Computed values

Compound, Space group, Functional, Result
yttrium scandium gold germanide YScAu2Ge2, #156, MACE-MPA-0 (machine-learned potential), single-crystal elastic constant C44 48.27 GPa; polycrystalline Poisson's ratio ν (Hill average) 0.299; longitudinal sound speed in the polycrystalline material 3.844 km/s; vt (polycrystal) 2.058 km/s; elastic-constant Debye temperature TD 251.8 K
SrYPt2Zn2 intermetallic, #164, PET-OMat-S (machine-learned potential), single-crystal elastic constant C44 20.43 GPa; polycrystalline Poisson's ratio ν (Hill average) 0.353; longitudinal sound speed in the polycrystalline material 3.350 km/s; vt (polycrystal) 1.598 km/s; elastic-constant Debye temperature TD 190.3 K
InGa4Al3As8, R3m, PET-OMat-S (machine-learned potential), single-crystal elastic constant C44 32.00 GPa; polycrystalline Poisson's ratio ν (Hill average) 0.248; Vickers hardness HV from an empirical formula 5.491 GPa; longitudinal sound speed in the polycrystalline material 4.875 km/s; vt (polycrystal) 2.822 km/s; elastic-constant Debye temperature TD 321.4 K
LiLuPdSn intermetallic, #216, DFT (PBEsol), single-crystal elastic constant C44 77.72 GPa; polycrystalline Poisson's ratio ν (Hill average) 0.264; longitudinal sound speed in the polycrystalline material 4.224 km/s; vt (polycrystal) 2.391 km/s; elastic-constant Debye temperature TD 303.3 K
YCu3B2, P6/mmm, PET-OMat-S (machine-learned potential), single-crystal elastic constant C44 73.70 GPa; polycrystalline Poisson's ratio ν (Hill average) 0.278; longitudinal sound speed in the polycrystalline material 5.900 km/s; vt (polycrystal) 3.271 km/s; elastic-constant Debye temperature TD 474.5 K
lanthanum nickel zinc germanide LaNiZnGe, #160, PET-OMat-S (machine-learned potential), single-crystal elastic constant C44 31.12 GPa; polycrystalline Poisson's ratio ν (Hill average) 0.326; longitudinal sound speed in the polycrystalline material 4.158 km/s; vt (polycrystal) 2.114 km/s; elastic-constant Debye temperature TD 260.2 K
ordered In0.5Ga0.5S, #140, PET-OMAD-S (machine-learned potential), single-crystal elastic constant C44 23.04 GPa; polycrystalline Poisson's ratio ν (Hill average) 0.221; longitudinal sound speed in the polycrystalline material 3.883 km/s; vt (polycrystal) 2.323 km/s; elastic-constant Debye temperature TD 272.5 K
BaMg4Ga2Sn, P4/mmm, PET-OMAD-S (machine-learned potential), single-crystal elastic constant C44 32.39 GPa; polycrystalline Poisson's ratio ν (Hill average) 0.227; longitudinal sound speed in the polycrystalline material 4.277 km/s; vt (polycrystal) 2.541 km/s; elastic-constant Debye temperature TD 285.6 K